DFT results

Within LDA, cubic GaOsNbMg(110) (space group #216) (19.9 Å film) is found to have an E_vac − EF of 4.4 eV.